First-principles data

crystal; space group; system; experimental value; functional; remark; E_f [eV per atom]
LaYO3; P3m1; -; -; DFT (PBE); -; -3.5
monoclinic ZrPtS2Se2; C2/m; -; -; PBE+D3(BJ); -; -0.9
monoclinic Y2Sc2InN5; C2/m; -; -; DFT (PBE); -; -1.6
hexagonal W2S3Se; P-6m2; -; -; PBE+D3(BJ); -; -0.8
trigonal In4SbAlN6; P3m1; -; -; PET-MAD-S 1.6 (machine-learned potential); -; -0.1
tetragonal Sr2TiHfO6; P4/mmm; -; -; DFT (PBEsol); -; -3.3
Heusler MnRh2Sn; Fm-3m; -; -; DFT (PBE); -; -0.4
triclinic SrNi2Cr2O8; P1; -; -; PBE+U; -; -1.9
wurtzite InN; P63mc; -; formation enthalpy = -4.8 kcal/mol (298 K); PET-OMat-S (machine-learned potential); -; 0.0
CaMnAsBi; I4/mmm; -; -; PET-OMat-S (machine-learned potential); -; -0.4
monoclinic YScGa2N4; P2/m; -; -; PET-OMat-S (machine-learned potential); -; -0.9
AgNbS3; R-3; R3 order with 38% unlike pairs; -; r2SCAN meta-GGA; -; -0.7
Re3WS4Se4; -; sheet; -; DFT-LDA; -; -0.4
trigonal WSnMo2Te8; P3m1; -; -; rev-vdW-DF2; -; -0.1
tetragonal CuSnO2; P4mm; -; -; SevenNet-l3i5 (machine-learned potential); doubtful: it includes the strain energy of another functional's geometry; -0.8
monoclinic InGaTe3; Cm; -; -; PET-MAD-S 1.6 (machine-learned potential); doubtful: it relaxed to a cell whose proportions differ from the given one's by over 8%; -0.3
trigonal Sc2AlN3; P-3m1; -; -; SevenNet-0 (machine-learned potential); -; -1.7
orthorhombic Hg6SeTe5; Cmmm; -; -; DFT (PBEsol); -; -0.1
trigonal NbW3Se4Te4; P3m1; -; -; rVV10; -; -0.3
InGaAlP3; Cm; -; -; r2SCAN meta-GGA; -; -0.5
IrPtNiAl3; P4mm; -; -; PET-OMat-S (machine-learned potential); -; -0.8
rhombohedral BaFe2HfO6; R3; -; -; DFT (PBEsol); -; -2.3
2H-copper indium oxide; -; -; -; DFT (PBEsol); -; -1.2
CsNi4F13; I-4; -; -; PBE+U; -; -1.9
monoclinic Li4VCO6; C2; -; -; r2SCAN meta-GGA; -; -2.2
trigonal Ti5V2Ag21; P-3m1; -; -; DFT (PBE); -; 0.3
tetragonal LuYTi2O6; P4/mmm; -; -; r2SCAN meta-GGA; -; -3.2
orthorhombic MnFeCo2Ni4; Pmm2; -; -; DFT (PBE); doubtful: it includes the strain energy of another functional's geometry; 0.0
Ir2Pt2GeSi3; Pm; -; -; WC; doubtful: it includes the strain energy of another functional's geometry; -0.7
orthorhombic TaMoW2; Pmmm; -; -; SCAN; -; -0.1
tetragonal Pb2TiMnO6; P4/mmm; -; -; DFT-LDA; doubtful: it includes the strain energy of another functional's geometry; -2.2
MoReSe4; P-6m2; -; -; DFT-LDA; doubtful: it includes the strain energy of another functional's geometry; -0.4